Computed values

Q: What does r2SCAN meta-GGA give for a Zn atom (bonded to 4 O; 2.89 Å from the defect) at an O vacancy (charge +2; the missing O was bonded to 1 In, 1 Ga and 2 Zn; nearest metals Ga at 2.2 Å, Zn at 2.2 Å, Zn at 2.3 Å, In at 2.5 Å and Zn at 2.9 Å) in amorphous In-Ga-Zn-O (In:Ga:Zn = 1:3:6) (remark: such values missed their lab check; a learned potential made the glass)?
A: The quadrupole coupling C_Q of ⁶⁷Zn is -22.4 MHz and the field-gradient asymmetry η is 0.38.

Task: estimate the LAK on r2SCAN geometries result for a Zn atom (bonded to 4 O at 1.88 to 2.09 Å) in amorphous ternary oxide containing indium and zinc in a mole ratio of 1 to 5 (sample 5, generated by quenching, no defect introduced) (remark: such values missed their lab check; a learned potential made the glass).
Answer: quadrupole coupling C_Q of ⁶⁷Zn -25.0 MHz

Task: estimate the LAK on r2SCAN geometries result for a Zn atom (bonded to 4 O at 1.92 to 2.04 Å) (the higher in coupling of 2 such) in amorphous ternary oxide containing indium and zinc in a mole ratio of 1 to 2 (sample 7, generated by quenching, no defect introduced) (remark: such values missed their lab check; a learned potential made the glass).
Answer: quadrupole coupling C_Q of ⁶⁷Zn 15.6 MHz

Q: What does HSE06 on r2SCAN geometries give for a Zn atom (bonded to 4 O; 3.62 Å from the defect) at an O vacancy holding two H (charge +2; as one H on metal and a hydroxyl; the missing O was bonded to 4 Zn; nearest metals Zn at 1.9 Å, Zn at 1.9 Å, Zn at 2.3 Å, Zn at 2.9 Å and Zn at 3.1 Å) in amorphous Ga-Zn oxide (Ga:Zn = 1:5) (remark: such values missed their lab check; a learned potential made the glass)?
A: The quadrupole coupling C_Q of ⁶⁷Zn is 15.5 MHz.

Q: What does HSE06 on r2SCAN geometries give for a Zn atom (bonded to 3 O and 1 H; to 4 O without the defect; 2.06 Å from the defect) at an O vacancy holding two H (charge +2; as one H on metal and a hydroxyl; the missing O was bonded to 1 Ga and 2 Zn; nearest metals Ga at 1.7 Å, Zn at 2.1 Å, Zn at 2.1 Å, Zn at 2.9 Å and Zn at 3.8 Å) in amorphous Ga-Zn oxide (Ga:Zn = 1:1) (remark: such values missed their lab check; a learned potential made the glass)?
A: The quadrupole coupling C_Q of ⁶⁷Zn is 39.3 MHz.

Q: What does HSE06 on r2SCAN geometries give for a Zn atom (bonded to 4 O; 2.74 Å from the defect) at interstitial H (charge +1; as a hydroxyl; nearest metals Ga at 2.3 Å, Zn at 2.3 Å, Zn at 2.7 Å, Ga at 2.8 Å and In at 3.0 Å) in reduced-density amorphous InGaZnO₄ (ρ = 5.53 g cm⁻³) (remark: such values missed their lab check; a learned potential made the glass; the sign means little, as η is near 1)?
A: The quadrupole coupling C_Q of ⁶⁷Zn is -13.8 MHz.

Q: What does LAK on r2SCAN geometries give for a Zn atom (bonded to 4 O; 3.91 Å from the defect) at an O vacancy holding one H (charge -1; as H on metal; the missing O was bonded to 1 Ga and 2 Zn; nearest metals Zn at 1.4 Å, Ga at 1.6 Å, Zn at 2.3 Å, Zn at 3.2 Å and Zn at 3.3 Å) in amorphous Ga-Zn oxide (Ga:Zn = 1:2) (remark: such values missed their lab check; a learned potential made the glass; metals trap two of the electrons, and in HSE06 such forms are almost never as stable as charge +1)?
A: The quadrupole coupling C_Q of ⁶⁷Zn is -23.6 MHz.

Q: What does r2SCAN meta-GGA give for a Zn atom (bonded to 4 O; to 5 O without the defect; 3.91 Å from the defect) at an O vacancy holding two H (charge 0; as two H on metals; the missing O was bonded to 1 Ga and 3 Zn; nearest metals Zn at 1.9 Å, Zn at 2.0 Å, Zn at 2.5 Å, Ga at 3.2 Å and Zn at 3.3 Å) in amorphous In-Ga-Zn-O (In:Ga:Zn = 2:1:3) (remark: such values missed their lab check; a learned potential made the glass)?
A: The quadrupole coupling C_Q of ⁶⁷Zn is 24.1 MHz and the field-gradient asymmetry η is 0.67.